Simulation summary

Formula  Space group  System  Functional  Remark  Energy of substitution [eV]
MnS₄Yb₂  I4₁/amd, #141  oxygen-on-sulfur substitution, 1 in 16  DFT-PBEsol  doubtful  -1.85
P₄Rh₆Yb  P3, #143  sulfur-on-phosphorus substitution (9-fold site), 1 in 12  SevenNet-0 (machine-learned potential)  doubtful  2.07